niobium chromium germanide NbCrGe (space group P-62m, no. 189), (10-10) surface, 5.8 Å film
functional: PBEsol
remark: doubtful
surface energy: 2.77 J/m²

ZnMgH3F (space group Cm, no. 8)
functional: PET-MAD-S 1.6 (machine-learned potential)
remark: doubtful: the cell and its end members may not have kept one structure
ΔH_mix relative to MgZnF4 (P-421m) and MgZnH4 (P-421m): 16.30 meV per atom

InGaO3 (space group Cm), neutral O vacancy (site 2 of 6), 30-atom cell, from the pure elements
functional: r2SCAN
defect formation energy: 2.93 eV

TiHfGeSi3 (space group C2, no. 5)
functional: LDA
near-Fermi-level density of states (DOS, window half-width ≈ 0.2 eV): 0.352 states/eV per atom